DFT results

the elementary step CH$_{3}$C(CH)CH* → CH$_{3}$C(C)CH* + H* on the Al/Cu-terminated θ-CuAl$_{2}$(101) surface was studied in harmonic transition-state theory on optB88-vdW//rev-vdW-DF2 (remark: the same calculation in rev-vdW-DF2 missed its lab check on barriers; the surface itself rearranges), where its log₁₀ of the forward rate constant k$_{f}$ (s⁻¹) at 200 °C equals 0.5, its log₁₀ of the forward rate constant k$_{f}$ (s⁻¹) at 300 °C equals 2.7 and its log₁₀ of the forward rate constant k$_{f}$ (s⁻¹) at 400 °C equals 4.2.
Within harmonic transition-state theory on RPBE//rev-vdW-DF2, the loss of one O atom from adsorbed CCCH(O)O to the Ir(100) surface, leaving CCCHO* and O* is found to have a log₁₀ of the forward rate constant k$_{f}$ (s⁻¹) at 200 °C of 13.0, a log₁₀ of the forward rate constant k$_{f}$ (s⁻¹) at 300 °C of 13.1, a log₁₀ of the forward rate constant k$_{f}$ (s⁻¹) at 400 °C of 13.1 and a log10 of the site-normalized backward rate constant in s⁻¹ at unit coverages, 300 °C of 4.6.